Calculated properties

Calculations on Cd3Mg3S4Se2 (P3m1) with N12-SX yield a volume of 25 Å³/atom.